Simulation summary

tetragonal ordered In0.5Al0.5N (space group I-42d, No. 122), neutral oxygen interstitial, supercell size: 32 atoms, reference: pure elements
functional: r2SCAN
remark: doubtful: it includes the strain energy of another functional's geometry
defect formation energy: 1.22 eV

trigonal In5AlN6 (indium aluminum nitride) (space group P3m1, No. 156), neutral aluminum-on-indium antisite (site 5 of 5), supercell size: 36 atoms, reference: pure elements
functional: SevenNet-l3i5 (machine-learned potential)
defect formation energy: -2.75 eV

rhombohedral Ti4C3N (space group R-3m, No. 166), neutral carbon-on-nitrogen antisite, supercell size: 32 atoms, reference: pure elements
functional: PET-MAD-S 1.6 (machine-learned potential)
defect formation energy: 2.04 eV

orthorhombic TaTi3Si4 (tantalum titanium silicide) (space group Pmmm, No. 47), neutral titanium monovacancy (site 1 of 3), supercell size: 32 atoms, reference: pure elements
functional: PBEsol
defect formation energy: 2.12 eV

Co2NiSi6 (space group Immm), neutral Si-on-Co antisite, 36-atom cell, from the pure elements
functional: PET-OMat-S (machine-learned potential)
defect formation energy: 3.30 eV

orthorhombic Sc2GaN3 (scandium gallium nitride) (space group Immm, No. 71), neutral gallium-on-scandium antisite, supercell size: 30 atoms, reference: pure elements
functional: PBE
defect formation energy: 3.84 eV

RuAl (space group R-3m), neutral Ru vacancy, under +1% of biaxial strain in the (111) plane, 32-atom cell, Ru-rich
functional: r2SCAN
remark: doubtful: it includes the strain energy of another functional's geometry
defect formation energy: 1.72 eV

orthorhombic TaWMo2P4 (tantalum tungsten molybdenum phosphide) (space group Amm2, No. 38), neutral phosphorus monovacancy (next to 3 Mo, 2 Ta and 1 W), supercell size: 24 atoms, reference: pure elements
functional: PET-OMat-S (machine-learned potential)
defect formation energy: 3.26 eV

cubic ordered Al0.75In0.25N (space group P-43m, No. 215), neutral aluminum-on-indium antisite, supercell size: 32 atoms, reference: pure elements
functional: SCAN
remark: doubtful: it includes the strain energy of another functional's geometry
defect formation energy: -3.47 eV

Nb, neutral vacancy, supercell size: 32 atoms, reference: pure elements
functional: PBE
defect formation energy: 2.51 eV
observed: Nb (bcc, Im-3m): vacancy formation energy 2.65 eV

Ba2H3NO6 (space group P-62m), neutral H vacancy, 24-atom cell, from the pure elements
functional: MACE-MPA-0 (machine-learned potential)
defect formation energy: 2.83 eV

ZrCo2 (space group Fd-3m), neutral Zr vacancy, 24-atom cell, Zr-rich
functional: PBEsol
defect formation energy: 2.05 eV

rhombohedral CdHfO3 (cadmium hafnium oxide) (space group R3c, No. 161), neutral oxygen monovacancy, supercell size: 70 atoms, reference: pure elements
functional: SevenNet-0 (machine-learned potential)
defect formation energy: 4.47 eV

monoclinic Mg-Tl-Al compound Mg17Tl6Al6 (space group C2, No. 5), neutral magnesium monovacancy (site 7 of 9), supercell size: 29 atoms, reference: pure elements
functional: PET-OMat-S (machine-learned potential)
defect formation energy: 0.12 eV

rock-salt AgBr (space group Fm-3m, No. 225), neutral bromine monovacancy, Ag-rich case, periodic cell with 32 atoms
functional: PBEsol
defect formation energy: 0.70 eV

tetragonal ordered Ge2.5Si0.5N4 (space group I-4, No. 82), neutral hydrogen interstitial, supercell size: 28 atoms, reference: pure elements
functional: PW91
remark: doubtful: it includes the strain energy of another functional's geometry
defect formation energy: 2.16 eV

monoclinic ordered Ga0.5Al0.5N (space group Cm, No. 8), neutral aluminum self-interstitial, supercell size: 36 atoms, reference: pure elements
functional: PBEsol
defect formation energy: 7.27 eV

PbSb2O6-type SrSb2O6 (space group P-31m), neutral Sb interstitial, 27-atom cell, from the pure elements
functional: PBEsol
remark: doubtful: it includes the strain energy of another functional's geometry
defect formation energy: 3.10 eV

rhombohedral PbCdSSe (space group R3m, No. 160), neutral selenium-on-lead antisite, supercell size: 28 atoms, reference: pure elements
functional: rVV10
defect formation energy: 1.63 eV

monoclinic Lu4AlNbO10 (lutetium aluminum niobium oxide) (space group Cc, No. 9), neutral oxygen monovacancy (site 5 of 10), supercell size: 32 atoms, reference: pure elements
functional: PBE
defect formation energy: 5.85 eV

VSiC2 (space group P3m1), neutral Si vacancy (site 2 of 2), 32-atom cell, from the pure elements
functional: PBE
remark: doubtful: it includes the strain energy of another functional's geometry
defect formation energy: 5.53 eV

orthorhombic tridymite (SiO2) (space group C2221), neutral O vacancy (site 3 of 3), 36-atom cell, O-rich
functional: PBEsol
remark: doubtful
defect formation energy: 5.16 eV

trigonal Si3Ge2Sn (space group P3m1, No. 156), neutral hydrogen interstitial, supercell size: 24 atoms, reference: pure elements
functional: r2SCAN
remark: doubtful: it includes the strain energy of another functional's geometry
defect formation energy: 1.48 eV

Sc2In2AlN5 (space group R3m), neutral H interstitial, 40-atom cell, from the pure elements
functional: PET-OMat-S (machine-learned potential)
defect formation energy: 1.13 eV